| compound | symmetry | functional | CIE 1976 lightness | CIELAB a* | yellowness (b*) | CIELAB chroma C* |
|---|---|---|---|---|---|---|
| Zn<sub>10</sub>Mg<sub>2</sub>Ca | Fmmm | r2SCAN | 90 | 0.00 | 1 | 1 |
| Al<sub>7</sub>Ga<sub>2</sub>W<sub>2</sub> | C2/m | r2SCAN | 76 | -2 | -1 | 2 |
| ZnPtPd | Cmcm | r2SCAN | 81 | 0.00 | 4 | 4 |
| AuCuBaGe<sub>2</sub> | I-4m2 | r2SCAN | 72 | 2 | -3 | 3 |
| Hg<sub>4</sub>BaF<sub>12</sub> | Im-3m | r2SCAN | 20 | 31 | 20 | 37 |
| Ir<sub>4</sub>MgB<sub>3</sub> | Pmmm | r2SCAN | 69 | 3 | -3 | 4 |
| CuHoAs<sub>2</sub> | P4/nmm | r2SCAN | 72 | 5 | 6 | 8 |
| PtPd<sub>2</sub>Ba | R-3m | r2SCAN | 78 | -2 | 2 | 3 |
| In<sub>7</sub>Ba<sub>2</sub>Ge | P-4m2 | r2SCAN | 81 | 1 | -3 | 4 |
| Pt<sub>5</sub>IrMg<sub>6</sub> | P2/m | r2SCAN | 84 | 1 | 3 | 3 |
| AgK<sub>2</sub>Cl<sub>3</sub>F | Immm | r²SCAN+rVV10 | 38 | 20 | 26 | 33 |
| AgCuMg<sub>2</sub> | P4/mmm | r2SCAN | 91 | -5 | -2 | 5 |